First-principles data

Crystal	Space group	Case	Functional	Remark	Result
Na2UI6	R-3	sheet, 1 layer	rVV10	-	magnetic moment 0.22 μB per atom
VSn4Se10	C2/m	-	WC	-	magnetic moment 0.07 μB per atom
trimagnesium dinitride (Mg3N2)	Ia-3	F(N) center (site 1 of 2), 1 in 16	PBEsol	-	substitution energy E_sub -1.34 eV
ordered Hg0.25Zn0.75Te	Pmn21	-	DSH	-	calculated widest DOS gap near the Fermi level E_F 1.878 eV; calculated occupied-unoccupied gap 1.878 eV
yttrium indium selenide (Y8InSe4)	I4/m	(101) face, 3.8 Å film	HSE06	-	calculated band-gap energy 0.00 eV
scandium hafnium nitride (Sc2HfN3)	P-3m1	-	OFR2	-	DOS within ~0.4 eV of E_F 0.179 states/eV per atom
intermetallic MgMn2Rh3	P4/mmm	neutral Vac(Rh) center (14-fold site), 24-atom cell, from the pure elements	SOGGA	doubtful: it includes the strain energy of another functional's geometry	ΔE_f 2.66 eV
Ca5Pd4Ag	P4/mmm	(101) surface, 6.9 Å film	HISS	doubtful: it includes the strain energy of another functional's geometry	specific surface energy 1.03 J/m^2
1T-SnSSe	-	-	LDA	-	average electron effective mass 0.34 m_0
cadmium zinc sulfide (Cd4Zn3S7)	Imm2	Sb(S) center (site 4 of 7), 1 in 14	r²SCAN	-	cell length a 3.991 Å; lattice constant b 3.972 Å; c-axis length 41.20 Å; average bond length at the dopant site (4 nearest neighbors) 2.661 Å; ΔV/V (per-atom volumes) 2.572 %
RaAs2O6	P-31m	-	PET-MAD-S 1.6 (machine-learned potential)	-	atomic volume 14.0 Å³/atom
intermetallic La3Zn2 (101)	I4/mmm	11.0 Å film	r²SCAN	-	average nearest-neighbor distance 3.134 Å; film thickness t from the outermost nuclear positions 10.16 Å; shortest nearest-neighbor distance 3.018 Å
Ca2RuNiGe2	P-4m2	neutral Ge-on-Ru antisite, 24-atom cell, from the pure elements	PET-MAD-S 1.6 (machine-learned potential)	-	ΔE_f 0.77 eV
La2GeI2	-	freestanding sheet	r²SCAN	-	cell length a 4.503 Å; vertical distance between the top and bottom atoms 7.481 Å
lanthanum gallium telluride (La2GaTe)	Cmcm	(001) face, 13.1 Å film	SevenNet-l3i5 (machine-learned potential)	-	specific surface energy 0.54 J/m^2
AlB6N7	C2	Si(B) center (site 3 of 3), 1 in 24	HSE06	doubtful: it includes the strain energy of another functional's geometry	substitution energy E_sub 4.21 eV
intermetallic Ti6IrCo (100)	I4/mmm	6.4 Å film	r²SCAN	doubtful	DOS within ~0.2 eV of E_F 0.913 states/eV per atom; spin polarization near the Fermi level 13.07 %; maximum local spin moment 1.407 μB
Ti5Au2Al	I4/mmm	(100) surface, 8.0 Å film	HSEsol	-	calculated band-gap energy 0.00 eV
pyrite-type GeN2	-	Mg(Ge) center, 12.5% Mg	PBEsol	-	calculated widest DOS gap near the Fermi level E_F 1.991 eV; calculated occupied-unoccupied gap 0.000 eV
intermetallic Ti3Ir	Immm	neutral Vac(Ti) center (site 1 of 2), 36-atom cell, Ti-rich	r²SCAN+SOC	doubtful: it includes the strain energy of another functional's geometry	ΔE_f 3.50 eV
intermetallic Fe4Al3	I4/mmm	-	OFR2	doubtful: it includes the strain energy of another functional's geometry	formation enthalpy -0.21 eV atom⁻¹
La2Cu2O5	Pbam	V substituting for La, 1 in 8	HISS	-	DOS within ~0.4 eV of E_F 0.180 states/eV per atom
intermetallic LaRuCo2	R3m	Ba(La) center, 1 in 8	PBEsol	-	substitution energy E_sub 1.34 eV
intermetallic LaCuIn3	Fmm2	-	HSE06	-	calculated band-gap energy 0.00 eV
europium dihydride (EuH2)	Pnma	(001) face, 6.9 Å film	HSE06	-	valence band maximum below the vacuum level 2.80 eV
niobium cobalt phosphide (NbCoP)	Pnma	(100) face, 12.1 Å film	r²SCAN	-	work function Φ 4.74 eV
intermetallic V3CrRu4	Im-3m	-	LDA	-	magnetic moment 0.37 μB per atom
SrCoNi2	R-3m	(11-20) surface, 8.0 Å film	MACE-MPA-0 (machine-learned potential)	-	specific surface energy 1.30 J/m^2
tantalum(V) oxide (Ta2O5)	C2/m	-	r²SCAN	doubtful: it relaxed to a cell whose proportions differ from the given one's by over 8%	bulk modulus 69 GPa
intermetallic ZrPd3 (100)	I4/mmm	4.0 Å film	r²SCAN	-	work function Φ 4.36 eV
ordered Mg0.25Hg0.75Te (11-20)	R3m	11.5 Å film	r²SCAN+D3(BJ)-ATM+SOC	doubtful: it includes the strain energy of another functional's geometry	specific surface energy 0.29 J/m^2
intermetallic La2Pd3IrSn4	P-4m2	-	N12	-	DOS within ~0.4 eV of E_F 0.631 states/eV per atom